triclinic Ge11 Si1 [P1], neutral silicon antisite on the germanium site (site 11 of 11), 24 atoms per supercell | PBE | mean radial displacement of the defect's first coordination shell (positive outward) -0.039 Å | maximum atomic displacement in the host lattice 0.047 Å
(11-20)-oriented ilmenite-type zinc metagermanate surface, 7.6 Å slab | LDA (remark: doubtful: it includes the strain energy of another functional's geometry) | surface formation energy 1.61 J/m2
monoclinic Ge1 N4 Si2 [Cc], substitutional antimony on the silicon site (site 2 of 2), on 1 of 8 sublattice sites | PBE | computed largest spacing between adjacent energy levels near the Fermi level 1.157 eV | computed E_gap (HOMO-LUMO) 0.000 eV
tetragonal Ge1 Pb2 Se4 Sn1 [P4/mmm] | MACE-MPA-0 (machine-learned potential) | arithmetic mean of the Voigt and Reuss shear moduli 22.56 GPa | VRH-averaged elastic modulus E 58.46 GPa | highest Γ-point phonon frequency of the simulation cell 106.1 1/cm | Poisson's ratio ν_H in the Hill approximation 0.295 | v_L (polycrystal) 3.369 km/s | v_t (polycrystal) 1.815 km/s
wurtzite MgO [P63mc], neutral F interstitial, 36-atom cell, Mg-rich | PBE (remark: doubtful: it includes the strain energy of another functional's geometry) | formation energy 0.06 eV
rhombohedral Hf1 Mo3 W1 Zr1 [R3m] | SevenNet-0 (machine-learned potential) | B_0 200 GPa
rhombohedral Hg2 I1 P1 [R3m], 2D sheet, thickness 1 layer | LDA | electronic density of states near the Fermi level (within about 0.2 eV) 0.054 states/eV per atom
hexagonal Al1 C2 In1 Ti4 [P-6m2], neutral aluminum antisite on the titanium site (site 1 of 2), 32-site supercell, all Δμ = 0 relative to the elemental phases | PBEsol (remark: doubtful: it includes the strain energy of another functional's geometry) | formation energy 1.89 eV
orthorhombic silver fluoroborate (AgBF4) [Cmcm] | PET-MAD-S 1.6+D3(BJ) (machine-learned potential) | E_f -2.51 eV per atom
CrTe [Fm-3m], (001) surface, 11.4 Å film | r²SCAN+rVV10 | workfunction 4.50 eV
monoclinic Ge3 N8 Si3 [Pm], neutral nitrogen vacancy defect (site 1 of 8), 28 atoms per supercell | PBE | mean radial displacement of the defect's first coordination shell (positive outward) -0.093 Å | maximum atomic displacement in the host lattice 0.307 Å
alpha-stannous oxide [P4/nmm], 2D sheet, layer count 3 | PBE+D3(BJ) | energy of cleavage 0.58 J/m2